| crystal | case | functional | remark | result |
|---|---|---|---|---|
| amorphous In-Ga-Zn oxide (In:Ga:Zn = 10:1:1) | In atom (neighbours O at 2.06, 2.12, 2.21, 2.24, 2.24 and 2.63 Å; nearest metal In at 3.23 Å; 2.68 Å from the defect) at interstitial H (charge +1; as a hydroxyl; nearest metals In at 2.7 Å, In at 2.7 Å, In at 2.8 Å, In at 2.8 Å and In at 2.9 Å) | LAK on r2SCAN geometries | such values missed their lab check, which had only other elements; a learned potential made the glass | quadrupole coupling C_Q of ¹¹⁵In -217 MHz; field-gradient asymmetry η 0.68 |
| a-InGaZnO4 model prepared by cooling at 270 K/ps | In atom (bonded to 4 O and 1 H; to 4 O without the defect; 1.97 Å from the defect) at an O vacancy holding two H (charge 0; as two H on metals; the missing O was bonded to 2 In and 2 Ga; nearest metals Ga at 1.8 Å, In at 2.1 Å, Ga at 2.4 Å, In at 2.5 Å and In at 3.6 Å) | HSE06 on r2SCAN geometries | such values missed their lab check, which had only other elements; a learned potential made the glass | quadrupole coupling C_Q of ¹¹⁵In -86 MHz |
| amorphous phase of In-Ga-Zn-O with 2:1:1 cation stoichiometry | In atom (bonded to 5 O; 3.96 Å from the defect) at an O vacancy holding one H (charge +1; as H on metal; the missing O was bonded to 3 In and 1 Zn; nearest metals In at 1.9 Å, In at 2.5 Å, Zn at 2.6 Å, In at 2.7 Å and In at 3.3 Å) | HSE06 on r2SCAN geometries | such values missed their lab check, which had only other elements; a learned potential made the glass; includes a lasting rearrangement of the glass | quadrupole coupling C_Q of ¹¹⁵In -185 MHz |
| amorphous phase of In-Ga-Zn-O with 4:2:3 cation stoichiometry | In atom (bonded to 6 O; 3.13 Å from the defect) at interstitial H (charge -1; as H on metal; nearest metals Zn at 1.6 Å, In at 2.1 Å, In at 2.9 Å, In at 3.0 Å and In at 3.1 Å) | DFT-r2SCAN | such values missed their lab check, which had only other elements; a learned potential made the glass; usually not the lowest form at this charge | quadrupole coupling C_Q of ¹¹⁵In 142 MHz; field-gradient asymmetry η 0.64 |
| amorphous In-Ga-Zn oxide (In:Ga:Zn = 2:1:2) | In atom (bonded to 6 O; to 5 O without the defect; 2.93 Å from the defect) at an O vacancy (charge +2; the missing O was bonded to 2 In and 2 Zn; nearest metals Zn at 1.8 Å, In at 2.3 Å, Zn at 2.9 Å, In at 2.9 Å and Zn at 3.2 Å) | LAK on r2SCAN geometries | such values missed their lab check, which had only other elements; a learned potential made the glass | quadrupole coupling C_Q of ¹¹⁵In 229 MHz |
| amorphous phase of In-Ga-Zn-O with 1:4:1 cation stoichiometry | In atom (bonded to 6 O at 2.10 to 2.31 Å), defect-free, quenched sample 2 | DFT-r2SCAN | such values missed their lab check, which had only other elements; a learned potential made the glass; the sign means little, as η is near 1 | quadrupole coupling C_Q of ¹¹⁵In 190 MHz; field-gradient asymmetry η 0.95 |
| amorphous phase of In-Ga-Zn-O with 3:1:1 cation stoichiometry | In atom (bonded to 6 O at 2.11 to 2.32 Å), defect-free, quenched sample 3 | HSE06 on r2SCAN geometries | such values missed their lab check, which had only other elements; a learned potential made the glass | quadrupole coupling C_Q of ¹¹⁵In 89 MHz |
| amorphous In2O3 | In atom (bonded to 6 O; 3.88 Å from the defect) at an O vacancy (charge 0; the missing O was bonded to 3 In; nearest metals In at 1.5 Å, In at 1.8 Å, In at 3.0 Å, In at 3.6 Å and In at 3.7 Å) | DFT-r2SCAN | such values missed their lab check, which had only other elements; a learned potential made the glass | quadrupole coupling C_Q of ¹¹⁵In 116 MHz; field-gradient asymmetry η 0.58 |
| amorphous In-Ga-Zn oxide (In:Ga:Zn = 5:1:3) | In atom (bonded to 6 O at 2.07 to 2.31 Å), defect-free, quenched sample 3 | r2SCAN with semicore states | such values missed their lab check, which had only other elements; a learned potential made the glass | quadrupole coupling C_Q of ¹¹⁵In 276 MHz |
| amorphous In-Ga-Zn oxide (In:Ga:Zn = 5:1:6) | In atom (bonded to 5 O; 4.00 Å from the defect) at an O vacancy holding one H (charge -1; as H on metal; the missing O was bonded to 1 In, 1 Ga and 1 Zn; nearest metals Ga at 1.8 Å, Zn at 2.1 Å, In at 2.7 Å, In at 3.0 Å and Zn at 3.0 Å) | LAK on r2SCAN geometries | such values missed their lab check, which had only other elements; a learned potential made the glass; it may ionize in a larger cell; metals trap two of the electrons, and in HSE06 such forms are almost never as stable as charge +1; includes a lasting rearrangement of the glass | quadrupole coupling C_Q of ¹¹⁵In 297 MHz |
| amorphous In-Zn oxide (In:Zn = 1:5) | In atom (bonded to 5 O; 3.33 Å from the defect) at an O vacancy holding one H (charge +1; as H on metal; the missing O was bonded to 4 Zn; nearest metals Zn at 1.8 Å, Zn at 1.8 Å, Zn at 2.4 Å, Zn at 2.9 Å and Zn at 3.1 Å) | HSE06 on r2SCAN geometries | such values missed their lab check, which had only other elements; a learned potential made the glass | quadrupole coupling C_Q of ¹¹⁵In 98 MHz |
| indium zinc oxide (amorphous, 1 In per 1 Zn) | In atom (bonded to 6 O; 2.80 Å from the defect) at interstitial H (charge -1; as H on metal; nearest metals In at 1.8 Å, Zn at 1.9 Å, In at 2.5 Å, In at 2.8 Å and Zn at 2.8 Å) | LAK on r2SCAN geometries | such values missed their lab check, which had only other elements; a learned potential made the glass; usually not the lowest form at this charge | quadrupole coupling C_Q of ¹¹⁵In 155 MHz |
| amorphous phase of In-Ga-Zn-O with 3:1:2 cation stoichiometry | In atom (with a share of the trapped electrons; neighbours O at 2.05, 2.18, 2.23 and 2.25 Å; nearest metal In at 2.88 Å; 5.35 Å from the defect) at interstitial H (charge -1; as a hydroxyl; nearest metals Zn at 2.3 Å, Zn at 2.5 Å, In at 2.8 Å, In at 2.8 Å and Zn at 2.9 Å) | DFT-r2SCAN | such values missed their lab check, which had only other elements; a learned potential made the glass; it may ionize in a larger cell; metals trap two of the electrons, and in HSE06 such forms are almost never as stable as charge +1; the sign means little, as η is near 1 | quadrupole coupling C_Q of ¹¹⁵In -237 MHz; field-gradient asymmetry η 0.93 |
| indium gallium oxide (amorphous, 3 In per 1 Ga) | In atom (bonded to 6 O; 2.93 Å from the defect) at interstitial H (charge -1; as a hydroxyl; nearest metals In at 2.7 Å, In at 2.7 Å, In at 2.7 Å, In at 2.8 Å and In at 2.9 Å) | DFT-r2SCAN | such values missed their lab check, which had only other elements; a learned potential made the glass; it may ionize in a larger cell; metals trap two of the electrons, and in HSE06 such forms are almost never as stable as charge +1 | quadrupole coupling C_Q of ¹¹⁵In -204 MHz; field-gradient asymmetry η 0.76 |
| amorphous phase of In-Ga-Zn-O with 4:1:1 cation stoichiometry | In atom (bonded to 5 O; 2.65 Å from the defect) at interstitial H (charge +1; as a hydroxyl; nearest metals Zn at 2.5 Å, In at 2.6 Å, Ga at 2.6 Å, In at 2.7 Å and In at 3.0 Å) | LAK on r2SCAN geometries | such values missed their lab check, which had only other elements; a learned potential made the glass | quadrupole coupling C_Q of ¹¹⁵In -361 MHz |
| amorphous In-Ga-Zn oxide (In:Ga:Zn = 1:3:2) | In atom (bonded to 6 O at 2.05 to 2.46 Å), defect-free, quenched sample 7 | HSE06 on r2SCAN geometries | such values missed their lab check, which had only other elements; a learned potential made the glass; the sign means little, as η is near 1 | quadrupole coupling C_Q of ¹¹⁵In 304 MHz |